Crystal, Symmetry, Theory, Remark, ⟨ε∞⟩, Polarization-averaged long-wavelength refractive index
tetragonal ordered Rb₁.₅Na₀.₅S, P-4m2, HLE16, -, 2.585, 1.608
tetragonal AsCs₂Mg₄Rb₂Sb₃, I4mm, GGA-PBEsol, doubtful, 7.729, 2.780
hexagonal AgBi₂CuO₄, P-6m2, EV93, -, 6.099, 2.470
Cs2AuAs, Cmcm, GGA-PBEsol, doubtful, 7.571, 2.752
rhombohedral LiNbS₃, R-3, GGA-PBEsol, doubtful, 12.62, 3.553
tetragonal Br₅Cs₂OTa, I4mm, GGA-PBEsol, -, 3.450, 1.857
orthorhombic Na₂Se₃Si, Cmc2₁, EV93, -, 4.087, 2.022
trigonal CdSe₃Zn₂, P3m1, GGA-PBEsol, doubtful, 8.051, 2.837